DFT results

When the (100) surface plane of tetragonal AlMnY (P4/nmm) (film thickness 8.4 Å) is calculated with DFT-LDA, the total magnetic moment per atom is 0.77 μ_B/atom. When the (0001) surface plane of 1T-MnLi2O2 (film thickness 10.5 Å) is calculated with PW91, the total magnetic moment per atom is 1.00 μ_B/atom.